O6SrW2 [C2/m]; r²SCAN+U; formation enthalpy: -2.47 eV atom⁻¹
Cd2Te3I4 [P-3m1]; Meep, on r²SCAN+D4 with the gap of HSE06; ER of the wire-grid polarizer (WGP) at 193 nm: 27.3 dB; wire-grid polarizer transmittance at 193 nm: 28 %
cubic YOF [F-43m]; DD-RSH-CAM with spin-orbit coupling; calculated minimum direct energy gap less the fundamental gap with the dielectric-dependent range-separated hybrid DD-RSH-CAM: 0.05 eV
AgAl4K3O8 [P212121]; r²SCAN+rVV10; average volume per atom: 13.6 Å³ per atom
MoO3 [P21]; DFT (r2SCAN); energy above the lowest-energy combination of other phases: -33 meV atom⁻¹
Ga3In4N7 [P31], temperature: 300; DFT (r2SCAN); r2SCAN BTE lattice thermal conductivity along c at 300 K: 37.81 W/m·K
As4CdHg [Pc]; r²SCAN+rVV10; formation enthalpy: -0.03 eV atom⁻¹
Ba3HfO9Ti2 [P-3m1]; DFT (r2SCAN); magnetic moment: 0.00 μB per atom